First-principles data

r2SCAN run on LaIr₃Ga₂ [P6/mmm, no. 191] finished: theoretical fundamental gap including spin–orbit effects = 0.00 eV